Simulation summary

Q: What does HSE06 give for tetragonal LaCu<sub>2</sub>P<sub>2</sub>(100) surface in I4/mmm (slab thickness = 3.9 Å)?
A: The density of states within about 0.2 eV of the Fermi level is 0.194 states/eV per atom.

Task: estimate the r2SCAN result for orthorhombic LaRuIn<sub>4</sub>(001) surface in Pmma (slab thickness = 7.4 Å).
Answer: density of states within about 0.2 eV of the Fermi level 0.728 states/eV per atom

Q: What does r2SCAN give for cubic NbGe(001) surface in P2<sub>1</sub>3 (slab thickness = 12.7 Å)?
A: The density of states within about 0.2 eV of the Fermi level is 0.467 states/eV per atom.

Task: estimate the PBEsol result for a (100) film of TiFePt2 (about 8 Å thick ({110} on the underlying tetragonal axes), with Ru for the outermost Fe).
Answer: density of states within about 0.2 eV of the Fermi level 0.936 states/eV per atom, spin polarisation near the Fermi level -19.73 % and largest spin moment on one atom 2.579 μB

Q: What does PBEsol give for the (110) surface of MgYPdAu in F-43m (9.6 Å film)?
A: The density of states within about 0.2 eV of the Fermi level is 0.619 states/eV per atom.

Task: estimate the r2SCAN+SOC result for the (001) surface of V11Ru in Immm (18.7 Å film).
Answer: density of states within about 0.2 eV of the Fermi level 1.248 states/eV per atom

Q: What does HSE06 give for the (110) surface of Pd3Cu2 in P4/mmm (7.7 Å film) (remark: doubtful)?
A: The density of states within about 0.2 eV of the Fermi level is 0.489 states/eV per atom.

Task: estimate the PBEsol result for hexagonal CoNiCu<sub>2</sub>(11-20) surface in P-6m2 (slab thickness = 6.2 Å).
Answer: density of states within about 0.2 eV of the Fermi level 1.029 states/eV per atom, spin polarisation near the Fermi level -62.83 % and largest spin moment on one atom 1.842 μB

Q: What does LDA give for hexagonal Ni<sub>6</sub>Ge<sub>2</sub>Si in P-62m?
A: The density of states within about 0.2 eV of the Fermi level is 0.321 states/eV per atom.

Q: What does vdW-DF-cx give for TaWMo2 in Imm2?
A: The density of states within about 0.2 eV of the Fermi level is 0.437 states/eV per atom and the mean Fermi velocity is 7.432 10⁵ m/s.

Task: estimate the r2SCAN result for cubic gadolinium monophosphide in Fm-3m.
Answer: density of states within about 0.2 eV of the Fermi level 0.062 states/eV per atom, spin polarisation near the Fermi level 75.27 % and largest spin moment on one atom 6.787 μB

Task: estimate the r2SCAN result for rhombohedral Ir<sub>2</sub>CoAl<sub>4</sub>(0001) surface in R-3m (slab thickness = 19.9 Å).
Answer: density of states within about 0.2 eV of the Fermi level 0.502 states/eV per atom

Task: estimate the TM result for the (11-20) surface of Hf3NbC2Si2 in P3m1 (6.4 Å film).
Answer: density of states within about 0.2 eV of the Fermi level 0.583 states/eV per atom

Task: estimate the r2SCAN+rVV10 result for AlB2-type ScZn<sub>2</sub>(11-20) surface (slab thickness = 10.7 Å).
Answer: density of states within about 0.2 eV of the Fermi level 0.879 states/eV per atom

Q: What does r2SCAN+rVV10 give for tetragonal WCr in P4/nmm?
A: The density of states within about 0.2 eV of the Fermi level is 0.532 states/eV per atom and the mean Fermi velocity is 4.132 10⁵ m/s.

Task: estimate the PBEsol result for the (11-20) surface of Ni2Au3CuSn6 in P-31m (3.6 Å film).
Answer: density of states within about 0.2 eV of the Fermi level 0.644 states/eV per atom

Task: estimate the r2SCAN result for hexagonal Sc<sub>3</sub>O(11-20) surface in P6<sub>3</sub>22 (slab thickness = 13.9 Å).
Answer: density of states within about 0.2 eV of the Fermi level 1.165 states/eV per atom

Task: estimate the r2SCAN result for orthorhombic YScPd(001) surface in Pnma (slab thickness = 16.6 Å).
Answer: density of states within about 0.2 eV of the Fermi level 1.144 states/eV per atom

Q: What does r2SCAN give for tetragonal Ti<sub>5</sub>Se<sub>4</sub>(110) surface in I4/m (slab thickness = 20.3 Å)?
A: The density of states within about 0.2 eV of the Fermi level is 0.671 states/eV per atom.

Q: What does WC give for a (100) film of ZrPd<sub>2</sub>Al<sub>5</sub> (thickness ≈ 10 Å, indices referred to the ordered cell)?
A: The density of states within about 0.2 eV of the Fermi level is 0.377 states/eV per atom.

Task: estimate the PBEsol result for cubic WMn<sub>2</sub>Ga(110) surface in Fm-3m (slab thickness = 8.3 Å).
Answer: density of states within about 0.2 eV of the Fermi level 0.805 states/eV per atom, spin polarisation near the Fermi level -16.94 % and largest spin moment on one atom 2.055 μB

Task: estimate the LDA result for tetragonal Nb<sub>3</sub>Si<sub>2</sub> in P4/mbm.
Answer: density of states within about 0.2 eV of the Fermi level 0.673 states/eV per atom

Task: estimate the r2SCAN+SOC result for rhombohedral La<sub>3</sub>Y<sub>2</sub>(0001) surface in R-3m (slab thickness = 14.6 Å).
Answer: density of states within about 0.2 eV of the Fermi level 1.236 states/eV per atom

Task: estimate the HSE06 result for tetragonal CaLaSe<sub>2</sub>(001) surface in I4<sub>1</sub>/amd (slab thickness = 8.9 Å) (remark: doubtful: the k-mesh, or the interpolation on it, may be too coarse).
Answer: density of states within about 0.2 eV of the Fermi level 0.237 states/eV per atom

Q: What does PBEsol give for the (110) surface of CoNi2B in Cmcm (10.3 Å film)?
A: The density of states within about 0.2 eV of the Fermi level is 1.061 states/eV per atom, the spin polarisation near the Fermi level is -54.98 % and the largest spin moment on one atom is 1.606 μB.

Task: estimate the BLYP result for the (10-11) surface of BaMg2Ag2Ga2 in R-3m (11.6 Å film) (remark: doubtful).
Answer: density of states within about 0.2 eV of the Fermi level 0.434 states/eV per atom

Q: What does PBEsol give for a (001) film of Sc<sub>2</sub>NiAl<sub>4</sub>Si<sub>2</sub> (thickness ≈ 9 Å, indices referred to the ordered cell, Hf substituted for the outermost Sc)?
A: The density of states within about 0.2 eV of the Fermi level is 0.474 states/eV per atom.

Q: What does r2SCAN give for rhombohedral Mo<sub>4</sub>C<sub>3</sub> in R3m?
A: The density of states within about 0.2 eV of the Fermi level is 0.509 states/eV per atom.

Task: estimate the PBEsol result for Hf6AlN in R-3.
Answer: density of states within about 0.2 eV of the Fermi level 0.831 states/eV per atom, shear modulus (Hill average) 53.73 GPa, Young's modulus (Hill average) 142.0 GPa, elastic constant C11 208.0 GPa, elastic constant C12 92.69 GPa and elastic constant C13 85.27 GPa

Task: estimate the r2SCAN+SOC result for orthorhombic V<sub>5</sub>Ir(010) surface in Cmmm (slab thickness = 6.2 Å).
Answer: density of states within about 0.2 eV of the Fermi level 1.309 states/eV per atom

Task: estimate the HSEsol result for the (110) surface of Pd4AuCu in P4/mmm (11.7 Å film).
Answer: density of states within about 0.2 eV of the Fermi level 0.579 states/eV per atom

Task: estimate the PBEsol result for the (110) surface of Sc5ZrRh4 in P4/mmm (4.5 Å film).
Answer: density of states within about 0.2 eV of the Fermi level 0.580 states/eV per atom